Calculated properties

Calculations on a (1 1 0) slab of GaHo4SbS9 (Aea2) with DFT-r2SCAN (remark: perhaps lowered by a distortion) yield a surface energy σ of 0.66 J/m².

Calculations on HfLiRbO3 (C2/c) with DFT-HSE06 yield a calculated band gap of 5.92 eV.

With DFT-r2SCAN, we obtain for HfTiO4 (P21/c) a G of 56 GPa and an elastic modulus (E) of 145 GPa.

With DFT-r2SCAN, we obtain for the (0001) surface of Ni3Ga3Ge2 (R-3m) (no spin) a surface energy σ of 1.15 J/m².

With DFT-r2SCAN, we obtain for La3Li2C (I4/mmm) a density of 4.34 g/cm3, an energy relative to the most stable decomposition products of 168 meV atom⁻¹, a cohesion energy of 3.71 eV per atom and an electronic DOS g(E_F) of 0.73 per eV per atom.

Calculations on GaFe2 (Pnma) with DFT-r2SCAN yield a calculated band gap of 0.00 eV.

Calculations on a (0001) slab of Zr2TlAsSe2 (P-3m1) with r²SCAN+rVV10 yield a surface energy σ of 0.36 J/m².

Calculations on CuIn2AsS2 (I-4m2) with DFT-r2SCAN yield a net magnetic moment μ of 0.00 Bohr magnetons per atom.

With DFT-r2SCAN, we obtain for AlYTe (P-3m1) a mean atomic volume of 30.5 Å3/atom.

Calculations on AlCd (P63/mmc) (face: (0 0 1)) with r²SCAN, with faces that a learned potential relaxed and DFT didn't yield a nanoparticle formation energy ΔE_f at a size of 5 nm, using slab models relaxed only with a machine-learned interatomic potential of 0.181 eV per atom.

With DFT-r2SCAN, we obtain for MoTaZr6Sr8O24 (P-1) an E_form of -3.44 eV per atom.

Calculations on Cu2MnP2 (P-3m1) with DFT-r2SCAN yield an E_form of -0.23 eV per atom.